First-principles data

1. amorphous HfO2 with a surface OH density of 6.7 nm⁻², surface Hf atom (bonded to 6 O, and to O of the adsorbate; 3.7 Å below the adsorbate-free surface's top heavy atom) beside reacted HCHO (turned into CH3O2 (with OH from the slab, on Hf)), surface coverage 0.84 nm⁻²: r2SCAN on r2SCAN+rVV10 geometries (remark: one small patch, and a learned potential made the glass; other products may be lower) ground-state q_Bader(Hf) 2.67 e, final-state partial charge on Hf from Bader analysis, including the charge of the core hole 2.78 e